Simulation summary

4 layers of GaS stacked AbbA CaaC AbbA BaaB (anion sites in capitals), stacking sequence read from the bottom up, capital letters denote anions
functional: DFT-LDA
remark: not checked against measurements
mean electrostatic potential at layer 2's atoms minus layer 1's (from the bottom): 30.2 mV
mean electrostatic potential at layer 3's atoms minus layer 2's (from the bottom): -24.3 mV
mean electrostatic potential at layer 4's atoms minus layer 3's (from the bottom): -5.6 mV

4 layers of GaSe stacked AbbA CaaC AbbA BaaB (anion sites in capitals), stacking sequence read from the bottom up, capital letters denote anions
functional: r2SCAN+rVV10
remark: not checked against measurements
mean electrostatic potential at layer 2's atoms minus layer 1's (from the bottom): 25.5 mV
electron transfer upward from layer 1 to layer 2: -0.72 ×10¹² cm⁻²
mean electrostatic potential at layer 3's atoms minus layer 2's (from the bottom): -18.8 mV
electron transfer upward from layer 2 to layer 3: 0.67 ×10¹² cm⁻²
mean electrostatic potential at layer 4's atoms minus layer 3's (from the bottom): -7.1 mV
electron transfer upward from layer 3 to layer 4: 0.04 ×10¹² cm⁻²

MoS2 multilayer of 6 layers stacked AbA/CaC/BcB/CaC/AbA/BcB from the bottom up, stacking sequence read from the bottom up, capital letters denote anions
functional: DFT-LDA
remark: not checked against measurements
mean electrostatic potential at layer 2's atoms minus layer 1's (from the bottom): 96.7 mV
mean electrostatic potential at layer 3's atoms minus layer 2's (from the bottom): 81.4 mV
mean electrostatic potential at layer 4's atoms minus layer 3's (from the bottom): -81.4 mV
mean electrostatic potential at layer 5's atoms minus layer 4's (from the bottom): -83.0 mV
mean electrostatic potential at layer 6's atoms minus layer 5's (from the bottom): -96.8 mV

3-layer stack of α-In2Se3 (fourfold side down) in AbBcA CaAbC BcCaB stacking, stacking sequence read from the bottom up, capital letters denote anions
functional: r2SCAN+rVV10
remark: not checked against measurements; rough, as the gap is nearly or fully closed
mean electrostatic potential at layer 2's atoms minus layer 1's (from the bottom): -857.6 mV
electron transfer upward from layer 1 to layer 2: -11.66 ×10¹² cm⁻²
mean electrostatic potential at layer 3's atoms minus layer 2's (from the bottom): -830.9 mV
electron transfer upward from layer 2 to layer 3: -12.42 ×10¹² cm⁻²

a 5-layer stack of InSe in AbbA BccB CaaC AbbA CaaC stacking, sites lettered from the bottom, anions in capitals
functional: r2SCAN+rVV10
remark: not checked against measurements
mean electrostatic potential at layer 2's atoms minus layer 1's (from the bottom): 13.5 mV
electron transfer upward from layer 1 to layer 2: 0.19 ×10¹² cm⁻²
mean electrostatic potential at layer 3's atoms minus layer 2's (from the bottom): 0.5 mV
electron transfer upward from layer 2 to layer 3: 0.28 ×10¹² cm⁻²
mean electrostatic potential at layer 4's atoms minus layer 3's (from the bottom): -2.6 mV
electron transfer upward from layer 3 to layer 4: 0.34 ×10¹² cm⁻²